First-principles data

| Formula | Case | Functional | Result |
|---|---|---|---|
| gaseous Ir(Me-amd) | name: (N,N'-dimethylacetamidinato)iridium | ωB97X-D3(BJ) | Ir-N distance (center to ligand) 1.981 Å; N-Ir-N angle 65 degrees |
| gaseous Ir(NO)⁺ | doublet, cation of: nitrosyliridium | ωB97X-D3(BJ) | Ir-N distance 1.727 Å |
| gaseous Ir(iPr-amd)(CO)2 | name: dicarbonyl(N,N'-diisopropylacetamidinato)iridium | ωB97X-D3(BJ) | Ir-N distance (center to ligand) 2.088 Å; Ir-C distance (center to ligand) 1.854 Å; C-Ir-C angle 90 degrees; smallest C-Ir-N angle 103 degrees; largest C-Ir-N angle 166 degrees; N-Ir-N angle 63 degrees |